Within DFT (PBE), a 2D form of GeBiGaTe4 (cell parameters taken from GeBiSbTe4) is found to have a calculated band gap of 0.00 eV. Within GW (G0W0@PBE), YTaO4 in P-4m2 is found to have a calculated band gap of 3.64 eV. In the lab, YTaO4 (phase not stated) shows an optical gap of 5.0 eV (luminescence excitation spectrum). Within HSE06 hybrid DFT, Sr3GaNbO7 in I4mm is found to have a calculated band gap of 1.69 eV. Within vdW-DF-C09, GaSbCl in P-3m1 is found to have a V/N of 24.6 Å³/atom. Within optB86b-vdW, HfVTi2O8 in Cmm2 (+1% (100) biaxial strain, out-of-plane dimension fixed) (remark: doubtful: the average over energy may be far from the value at the Fermi level itself, and can even change the other way) is found to have an electronic DOS in a window of about ±0.4 eV centered on the Fermi energy of 0.279 states/eV per atom. Within DFT-LDA, La2O3 in P-3m1 (ε_biax = +2.4% in the (10-10) plane) is found to have a calculated smallest direct gap of 3.815 eV. As measured, La2O3 (C-form, Ia-3) has an optical gap of 5.6 eV (film, onset of strong absorption, UV absorption edge). BaCaHf2O6 in P4/mmm was studied in HSE06+D3(BJ), where its calculated smallest direct gap equals 5.515 eV. Within DFT (PBEsol), HfZrO4 in I4_1/a is found to have a density ρ of 8.402 g/cm³, an average nearest-neighbor distance of 2.070 angstrom, a unit cell dimension a of 5.056 angstrom, a cell parameter along the c axis of 10.32 angstrom and a shortest Zr–X distance (X any atom) of 2.070 angstrom. GaAl3As4 in Amm2 (+3% uniaxial deformation along [100]) was studied in r2SCAN+D3(BJ)-ATM, where its lowest zone-center optical phonon frequency (negative if imaginary) equals 70.66 cm⁻¹. Co in Fm-3m was studied in DFT (PBE), where its bulk modulus B0 equals 215 GPa. Measurements on Co (Fm-3m) find a bulk modulus of 187 GPa (fcc). IrSn2 in Fm-3m was studied in DFT (PBEsol), where its electronic DOS in a window of about ±0.2 eV centered on the Fermi energy equals 0.445 states/eV per atom, its mean Fermi velocity ⟨vF⟩ equals 7.433 10⁵ m/s, its G_VRH equals 36.50 GPa, its Young's modulus E in the Hill approximation equals 100.0 GPa, its elastic stiffness constant C11 equals 183.1 GPa and its elastic stiffness constant C12 equals 101.4 GPa. SnMoS2Se2 in P3m1 was studied in DFT-LDA (remark: doubtful), where its electronic DOS in a window of about ±0.2 eV centered on the Fermi energy equals 0.247 states/eV per atom.